DFT results

formula  case  theory  DOS near EF (about ±0.2 eV) [states/eV per atom]
ZrAuZn2  (110) film, about 9 Å thick, with Ag for the outermost Zn  DFT-PBEsol  0.625